Computed values

crystal & theory & shortest O–Ni bond length between adsorbate and surface [Å] & oxygen–hydrogen bond length in the adsorbate [Å] \\
\hline
OH adsorbed on the Ni(111) surface & rev-vdW-DF2 & 1.96 & 0.97 \\